DFT-r2SCAN gives Rh1 Y1 Zr1 in No. 62 (spin-orbit: if heavy) an electrical resistivity of a square nanowire 8 nm wide at room temperature (r2SCAN, with any SOC correction) of 69.6 micro-ohm cm.

DFT-r2SCAN predicts that Sc1 Se1 in No. 194 (spin-orbit: if heavy) has an electrical resistivity of a square nanowire 8 nm wide at room temperature (r2SCAN, with any SOC correction) of 77.3 micro-ohm cm.

DFT-r2SCAN gives H2 In3 Mg4 in No. 139 (spin-orbit: if heavy) an electrical resistivity of a square nanowire 8 nm wide at room temperature (r2SCAN, with any SOC correction) of 11.9 micro-ohm cm.

DFT-r2SCAN gives Ag1 Mg1 Pd2 in No. 139 (spin-orbit: if heavy) an electrical resistivity of a square nanowire 8 nm wide at room temperature (r2SCAN, with any SOC correction) of 13.9 micro-ohm cm.

DFT-r2SCAN predicts that Al1 Cu7 Zn2 in No. 65 has an electrical resistivity of a square nanowire 8 nm wide at room temperature (r2SCAN, with any SOC correction) of 12.7 micro-ohm cm, an electron transport relaxation time τtr at room temperature (Drude model, r2SCAN, incl. any SOC correction) of 16.5 fs, an electrical resistivity due to phonon scattering at 77 K in the Ziman approximation, using r2SCAN with any correction for spin-orbit interaction of 0.69 micro-ohm cm, a ħω_p (r2SCAN, incl. any SOC correction) of 8.45 eV, a temperature coefficient of the phonon-limited resistivity at room temperature (r2SCAN, with any spin-orbit correction) of 0.359 % per K and a resistivity anisotropy ρ_max/ρ_min (r2SCAN, with any spin-orbit correction) of 1.31.

DFT-r2SCAN gives Mg12 N3 Sc2 in No. 164 (spin-orbit: if heavy) an electrical resistivity of a square nanowire 8 nm wide at room temperature (r2SCAN, with any SOC correction) of 18.3 micro-ohm cm.

DFT-r2SCAN gives CaPd4As2 in P42/mnm an electrical resistivity of a square nanowire 8 nm wide at room temperature (r2SCAN, with any SOC correction) of 45.0 micro-ohm cm, an electron mean free time in the Drude model at room temperature of 8.2 fs, an electrical resistivity due to phonon scattering at 77 K in the Ziman approximation, using r2SCAN with any correction for spin-orbit interaction of 8.30 micro-ohm cm, a plasma energy ħω_p (r2SCAN) of 3.67 eV, a temperature coefficient of the phonon-limited resistivity at room temperature (r2SCAN, with any spin-orbit correction) of 0.351 % per K and a resistivity anisotropy ρ_max/ρ_min (r2SCAN, with any spin-orbit correction) of 1.64.

DFT-r2SCAN gives L10 PdZn (spin-orbit: if heavy) an electrical resistivity of a square nanowire 8 nm wide at room temperature (r2SCAN, with any SOC correction) of 12.2 micro-ohm cm.

DFT-r2SCAN predicts that Ba1 Zn13 in No. 226 has an electrical resistivity of a square nanowire 8 nm wide at room temperature (r2SCAN, with any SOC correction) of 66.0 micro-ohm cm, an electron transport relaxation time τtr at room temperature (Drude model, r2SCAN, incl. any SOC correction) of 18.7 fs, a ρph(77 K) from Ziman's resistivity formula of 3.49 micro-ohm cm, a ħω_p (r2SCAN, incl. any SOC correction) of 3.58 eV, a temperature coefficient of the phonon-limited resistivity at room temperature (r2SCAN, with any spin-orbit correction) of 0.355 % per K and a resistivity anisotropy ρ_max/ρ_min (r2SCAN, with any spin-orbit correction) of 1.00.

DFT-r2SCAN gives Ti2Ge in P-62m (spin-orbit: if heavy) an electrical resistivity of a square nanowire 8 nm wide at room temperature (r2SCAN, with any SOC correction) of 22.1 micro-ohm cm.

DFT-r2SCAN predicts that ordered NiIn0.5Ga0.5 in No. 187 (spin-orbit: if heavy) has an electrical resistivity of a square nanowire 8 nm wide at room temperature (r2SCAN, with any SOC correction) of 8.8 micro-ohm cm.

DFT-r2SCAN gives Ca1 La2 S2 Si2 in No. 166 (spin-orbit: if heavy) an electrical resistivity of a square nanowire 8 nm wide at room temperature (r2SCAN, with any SOC correction) of 35.0 micro-ohm cm.